We ran r2SCAN+rVV10 on BaAg4Sb3 [P4/mmm] and found that its barium 5p occupation number per atom is 6.0, its occupied Ba 5p band center relative to the Fermi level is -14.03 eV, its silver 4d occupation number per atom is 9.9, its occupied Ag 4d band center relative to the Fermi level is -4.97 eV, its antimony 5s occupation number per atom is 1.7 and its occupied Sb 5s band center relative to the Fermi level is -9.74 eV.
When Sr4MgGa3 [Pmm2] is calculated with r2SCAN, the gallium 4s occupation number per atom is 1.5, the occupied Ga 4s band center relative to the Fermi level is -5.80 eV, the gallium 4p occupation number per atom is 3.0 and the occupied Ga 4p band center relative to the Fermi level is -1.30 eV.
When Sn6Rh7Y4 [Im-3m, #229] is calculated with r2SCAN, the tin 5p occupation number per atom is 2.8 and the occupied Sn 5p band center relative to the Fermi level is -2.98 eV.
We ran r2SCAN on InSc6P2S3 [C2/m, #12] and found that its scandium 3d occupation number per atom is 1.9, its occupied Sc 3d band center relative to the Fermi level is -3.02 eV, its indium 5s occupation number per atom is 1.3, its occupied In 5s band center relative to the Fermi level is -5.78 eV, its indium 5p occupation number per atom is 2.5 and its occupied In 5p band center relative to the Fermi level is -1.68 eV.
When C14H14Mn2NO8P [P-1, #2] is calculated with r2SCAN+rVV10, the carbon 2p occupation number per atom is 2.6, the DOS-weighted average of E − E_VBM over occupied C 2p states is -5.25 eV, the phosphorus 3p occupation number per atom is 2.8, the DOS-weighted average of E − E_VBM over occupied P 3p states is -3.25 eV, the oxygen 2p occupation number per atom is 4.4 and the DOS-weighted average of E − E_VBM over occupied O 2p states is -6.16 eV.
We ran r2SCAN+U on Pu3CrRb2O12 [C2/m, #12] and found that its rubidium 4p occupation number per atom is 6.0, its DOS-weighted average of E − E_VBM over occupied Rb 4p states is -9.92 eV, its chromium 3d occupation number per atom is 4.0, its DOS-weighted average of E − E_VBM over occupied Cr 3d states is -2.51 eV, its plutonium 6d occupation number per atom is 1.6 and its DOS-weighted average of E − E_VBM over occupied Pu 6d states is -3.89 eV.
We ran r2SCAN+rVV10 on MgFr2Se2 [Ibam, #72] and found that its selenium 4p occupation number per atom is 5.4 and its DOS-weighted average of E − E_VBM over occupied Se 4p states is -1.04 eV.
We ran r2SCAN on Zr3Rh5 [Cmcm] and found that its zirconium 4d occupation number per atom is 2.8, its occupied Zr 4d band center relative to the Fermi level is -2.97 eV, its rhodium 4d occupation number per atom is 8.3 and its occupied Rh 4d band center relative to the Fermi level is -2.72 eV.
We ran r2SCAN on Rh3ZrSc2 [P4/mmm, #123] and found that its scandium 3d occupation number per atom is 1.8, its occupied Sc 3d band center relative to the Fermi level is -2.82 eV, its zirconium 4d occupation number per atom is 2.9, its occupied Zr 4d band center relative to the Fermi level is -3.28 eV, its rhodium 4d occupation number per atom is 8.4 and its occupied Rh 4d band center relative to the Fermi level is -3.16 eV.
When Bi4O9B2 [P2_1/c, #14] is calculated with r2SCAN, the bismuth 6s occupation number per atom is 1.8, the DOS-weighted average of E − E_VBM over occupied Bi 6s states is -8.14 eV, the bismuth 6p occupation number per atom is 1.3, the DOS-weighted average of E − E_VBM over occupied Bi 6p states is -3.65 eV, the boron 2p occupation number per atom is 1.0 and the DOS-weighted average of E − E_VBM over occupied B 2p states is -4.68 eV.
When AuPt4Se8 [F-43m, #216] is calculated with r2SCAN, the platinum 5d occupation number per atom is 8.5, the occupied Pt 5d band center relative to the Fermi level is -4.66 eV, the gold 5d occupation number per atom is 9.6, the occupied Au 5d band center relative to the Fermi level is -4.50 eV, the selenium 4p occupation number per atom is 4.3 and the occupied Se 4p band center relative to the Fermi level is -4.40 eV.
When Ti3NiGa2C [Fd-3m] is calculated with r2SCAN, the gallium 4p occupation number per atom is 2.6, the occupied Ga 4p band center relative to the Fermi level is -3.25 eV, the carbon 2p occupation number per atom is 3.4 and the occupied C 2p band center relative to the Fermi level is -3.39 eV.